DFT results

K₄Pb₂Bi₃Sb (Cm)
functional: HSE06 hybrid DFT
remark: doubtful
theoretical E_gap: 0.3 eV